Computed values

trigonal Ti2NbAlC2 (P3m1) / MACE-MPA-0 (machine-learned potential) / bulk modulus 164 GPa
tetragonal YIn2Al (P4/mmm) / HSE12s / bulk modulus 64 GPa
monoclinic LaY4Si2O12 (C2/m) / DFT-PBEsol / bulk modulus 167 GPa
tetragonal PbTa2O6 (P4/mmm) / SOGGA / bulk modulus 218 GPa
trigonal ZrNiZnAl (P-3m1) / DFT-HSE06 / bulk modulus 124 GPa
tetragonal Ti2CuNi3Al2 (P-4m2) / DFT-HSE06 / bulk modulus 169 GPa
hexagonal AlCo6P4 (P-6m2) / DFT-PBEsol / bulk modulus 237 GPa
monoclinic Sb2BiPTe2Se4 (Cm) / PET-MAD-S 1.6+D3(BJ) (machine-learned potential) / bulk modulus 25 GPa
trigonal SbAs5P6 (P31m) / rVV10 / bulk modulus 28 GPa
tetragonal Ta3Mo2 (I4/mmm) / DFT-PBEsol / bulk modulus 237 GPa
Ba3Sc2S6 (I4/mmm) / DFT-PBEsol / bulk modulus 53 GPa
trigonal InGeTe3 (P-31m) / HSE06+D3(BJ) / bulk modulus 35 GPa
orthorhombic Al2PSbO8 (Cmmm) / DFT (LDA) / bulk modulus 248 GPa
tetragonal V2Ni3 (I4/mmm) / DFT-PBEsol / bulk modulus 229 GPa
monoclinic CaY2S3O (Cm) / DFT-PBEsol / bulk modulus 63 GPa
orthorhombic CdHgZnS3 (Pmm2) / DFT-PBEsol / bulk modulus 66 GPa
rhombohedral BaPtSn2 (R-3m) / MACE-MPA-0 (machine-learned potential) / bulk modulus 50 GPa
monoclinic ordered AsSeI0.75Br0.25 (Cm) / rVV10 / bulk modulus 22 GPa
monoclinic Cs2SrZn2S4 (C2/m) / DFT-PBEsol / bulk modulus 28 GPa
Ni2AuAg (Fm-3m) / DFT-PBEsol / bulk modulus 177 GPa
orthorhombic Ta3TiV2Cu2 (Pmm2) / SevenNet-0 (machine-learned potential) / bulk modulus 175 GPa
tetragonal LiZrBi (P4/nmm) / DFT-HSE06 / bulk modulus 38 GPa
tetragonal CaTiPt2Sn (I-4m2) / DFT-PBEsol / bulk modulus 119 GPa
monoclinic ordered V2In0.5Ga0.5 (C2/m) / PET-OMat-S (machine-learned potential) / bulk modulus 137 GPa